Calculated properties

crystal  symmetry  method  remark  heat of formation [eV per atom]
Cs2PdF3I  Amm2  DFT (LDA)  doubtful: it includes the strain energy of another functional's geometry  -2.04
Ga$_4$AlAs$_3$Sb$_2$  Imm2  MS-PBEl  doubtful: it includes the strain energy of another functional's geometry  -0.28